Calculated properties

Task: estimate the HSE06 + SOC result for holes in Ti2Pt2InSb [I-42d].
Answer: Seebeck coefficient at 600 K (doping 1e+18 per cm³) 721 μV/K, Seebeck coefficient at 600 K (doping 1e+19 per cm³) 523 μV/K, Seebeck coefficient at 600 K (doping 1e+20 per cm³) 326 μV/K and Seebeck coefficient at 600 K (doping 1e+21 per cm³) 140 μV/K

Task: estimate the HSE06 + SOC result for p-type transport in CrVO4-type thallic phosphate.
Answer: Seebeck coefficient at 600 K (doping 1e+18 per cm³) 724 μV/K, Seebeck coefficient at 600 K (doping 1e+19 per cm³) 526 μV/K, Seebeck coefficient at 600 K (doping 1e+20 per cm³) 330 μV/K and Seebeck coefficient at 600 K (doping 1e+21 per cm³) 151 μV/K

Task: estimate the HSE06 + SOC result for electrons in the conduction band of Os₃MgB₄ [Cmcm, no. 63].
Answer: Seebeck coefficient at 600 K (doping 1e+18 per cm³) -2 μV/K, Seebeck coefficient at 600 K (doping 1e+19 per cm³) -2 μV/K, Seebeck coefficient at 600 K (doping 1e+20 per cm³) -1 μV/K and Seebeck coefficient at 600 K (doping 1e+21 per cm³) 4 μV/K

Q: What does HSE06 + SOC give for electrons in ThP2O7 [Pa-3]?
A: The Seebeck coefficient at 600 K (doping 1e+21 per cm³) is -4 μV/K.

Q: What does HSE06 + SOC give for p-type transport in beta-tricalcium dinitride?
A: The Seebeck coefficient at 600 K (doping 1e+18 per cm³) is 822 μV/K, the Seebeck coefficient at 600 K (doping 1e+19 per cm³) is 623 μV/K, the Seebeck coefficient at 600 K (doping 1e+20 per cm³) is 425 μV/K and the Seebeck coefficient at 600 K (doping 1e+21 per cm³) is 228 μV/K.

Q: What does HSE06 + SOC give for p-type transport in HgCu₂GeTe₂S₂ [Fmm2, no. 42]?
A: The Seebeck coefficient at 600 K (doping 1e+18 per cm³) is 296 μV/K, the Seebeck coefficient at 600 K (doping 1e+19 per cm³) is 380 μV/K, the Seebeck coefficient at 600 K (doping 1e+20 per cm³) is 223 μV/K and the Seebeck coefficient at 600 K (doping 1e+21 per cm³) is 110 μV/K.

Task: estimate the HSE06 + SOC result for electrons in AuTe2Cl [Cmcm].
Answer: Seebeck coefficient at 600 K (doping 1e+19 per cm³) 6 μV/K

Task: estimate the HSE06 + SOC result for p-type transport in BaZnP₂O₇ (barium zinc diphosphate) [P1̄, no. 2] (remark: The holes are so heavy that they may hop rather than move in bands, which the calculation assumes).
Answer: Seebeck coefficient at 600 K (doping 1e+18 per cm³) 775 μV/K, Seebeck coefficient at 600 K (doping 1e+19 per cm³) 576 μV/K, Seebeck coefficient at 600 K (doping 1e+20 per cm³) 378 μV/K and Seebeck coefficient at 600 K (doping 1e+21 per cm³) 184 μV/K

Task: estimate the r2SCAN + SOC result for p-type transport in Sn₂Sb₂Te₅ [P3̄m1, no. 164] (remark: The undoped crystal's own electrons and holes change the coefficient by 10 μV/K or more up to 10¹⁸ per cm³ at 300 K, up to 10¹⁹ at 600 K and up to 10²⁰ at 900 K, and the second set's often at heavier doping and lower temperature too. Those values hang on the gap, and on giving electrons and holes the same relaxation time. r2SCAN usually makes a gap too narrow. HSE06 gives these bands a gap of 0.15 eV).
Answer: Seebeck coefficient at 600 K (doping 1e+21 per cm³) 65 μV/K